Simulation summary

Mg2AsI6Br (P-3), (01-13) surface by r2SCAN meta-GGA → E_surf 0.07 J m-2
Sb4TeSe5 (1 0 1) (P21) by r2SCAN+rVV10 → E_surf 0.36 J m-2